Within r2SCAN, CsAuMgTe2 in Cmme, No. 67 (-1.5% isotropic strain within the (010) plane) (remark: without LO-TO splitting) is found to have a highest zone-center phonon of 290 cm-1.
Fe2Pt in Cmmm, No. 65 (keeping the Fe2Co lattice) was studied in MACE-MPA-0 (machine-learned potential) (remark: without LO-TO splitting), where its highest zone-center phonon equals 328 cm-1.
Within PET-OMat-S (machine-learned potential), Y3AgZn3Si2 in P-62m (remark: without LO-TO splitting) is found to have a highest zone-center phonon of 285 cm-1.
NaAg2AlCl6 in R3, No. 146 was studied in HSE06 (remark: without LO-TO splitting), where its highest zone-center phonon equals 331 cm-1.
Mo2S2SeTe in Cm, No. 8 (+1% isotropic strain within the (100) plane) was studied in HSE06+D3(BJ) (remark: without LO-TO splitting), where its highest zone-center phonon equals 456 cm-1.
LaSc2Ga2 in I4/mmm, No. 139 was studied in SG4 (remark: without LO-TO splitting), where its highest zone-center phonon equals 239 cm-1.
Within HSE06, Hf6O in P-31m, No. 162 (remark: without LO-TO splitting) is found to have a highest zone-center phonon of 426 cm-1.
MgP2O6 in C2/m, No. 12 was studied in r²SCAN+D3(BJ) (remark: without LO-TO splitting), where its highest zone-center phonon equals 1279 cm-1.
SrCa2Ga4 in Immm, No. 71 ((001) plane strained biaxially by +3.6%, remaining dimensions unchanged) was studied in r2SCAN (remark: doubtful: the k-mesh, or the interpolation on it, may be too coarse; without LO-TO splitting), where its highest zone-center phonon equals 195 cm-1.
LaRuRhAs2 in I-4m2 was studied in HSE06 (remark: without LO-TO splitting), where its highest zone-center phonon equals 275 cm-1.
Ca2Mg3Pd2 in C2/m, No. 12 was studied in HSE06 (remark: without LO-TO splitting), where its highest zone-center phonon equals 263 cm-1.
Cd2Hg3S3Se2 in Imm2, No. 44 (-1.2% isotropic strain within the (001) plane) was studied in r2SCAN (remark: without LO-TO splitting), where its highest zone-center phonon equals 271 cm-1.
In2Al2PSb3 in R3m, No. 160 was studied in r2SCAN (remark: without LO-TO splitting), where its highest zone-center phonon equals 412 cm-1.
Within PET-OMat-S (machine-learned potential), Pb3SnSeTe3 in P4/mmm, No. 123 (+1% isotropic strain within the (001) plane) (remark: without LO-TO splitting) is found to have a highest zone-center phonon of 118 cm-1.
Cs5F4I in C2/m, No. 12 was studied in PET-MAD-S 1.6 (machine-learned potential) (remark: without LO-TO splitting), where its highest zone-center phonon equals 203 cm-1.
Within PBEsol, K2SrZn2S4 in C2/m, No. 12 (remark: without LO-TO splitting) is found to have a highest zone-center phonon of 324 cm-1.
ZrCu2Sn in Fm-3m, No. 225 was studied in r2SCAN (remark: without LO-TO splitting), where its highest zone-center phonon equals 176 cm-1.
SnTiGe2Te2 in P4mm (+1.2% uniaxial strain along [001]) was studied in HSE06 (remark: without LO-TO splitting), where its highest zone-center phonon equals 225 cm-1.
Within HSE06, CdPd5As in P4/mmm, No. 123 (remark: without LO-TO splitting) is found to have a highest zone-center phonon of 233 cm-1.
Within HISS, Sc2ZrIn in P4/mmm (remark: without LO-TO splitting) is found to have a highest zone-center phonon of 217 cm-1.
Within PET-MAD-S 1.6 (machine-learned potential), Ta2W4Ti in R-3m, No. 166 (remark: without LO-TO splitting) is found to have a highest zone-center phonon of 225 cm-1.
Ti3ZnAl2 in Cmmm, No. 65 was studied in PBEsol (remark: without LO-TO splitting), where its highest zone-center phonon equals 326 cm-1.
PbHg4Se5 in Imm2, No. 44 was studied in MACE-MPA-0 (machine-learned potential) (remark: without LO-TO splitting), where its highest zone-center phonon equals 151 cm-1.
Within PBEsol, Ti2TaMo3 in Cmmm, No. 65 (uniaxial strain ∥ [100]: +2%, transverse dimensions constant) (remark: without LO-TO splitting) is found to have a highest zone-center phonon of 251 cm-1.
Within HSEsol, Ga4N3P in P3m1, No. 156 (remark: without LO-TO splitting) is found to have a highest zone-center phonon of 695 cm-1.
MnCo5Ni2 in I4/mmm, No. 139 was studied in MACE-MPA-0 (machine-learned potential) (remark: without LO-TO splitting), where its highest zone-center phonon equals 257 cm-1.
Within PBEsol, AgZn2Ga in R3m (remark: without LO-TO splitting) is found to have a highest zone-center phonon of 209 cm-1.
Within PET-MAD-S 1.6+D3(BJ) (machine-learned potential), Fr4ZnAs2 in R-3m (remark: without LO-TO splitting) is found to have a highest zone-center phonon of 345 cm-1.
Cu4As in I4/m, No. 87 ([110] axis strained uniaxially by -2.4%) was studied in PET-OMAD-S (machine-learned potential) (remark: without LO-TO splitting), where its highest zone-center phonon equals 202 cm-1.
Within SevenNet-l3i5 (machine-learned potential), Ca2Cu3Sn in R-3m, No. 166 (remark: without LO-TO splitting) is found to have a highest zone-center phonon of 184 cm-1.
TiCuZnAl in F-43m, No. 216 was studied in PBEsol (remark: without LO-TO splitting), where its highest zone-center phonon equals 270 cm-1.
Within r2SCAN, TiRh2Al3 in P4/mmm, No. 123 ((001) plane strained biaxially by +1.5%, remaining dimensions unchanged) (remark: without LO-TO splitting) is found to have a highest zone-center phonon of 388 cm-1.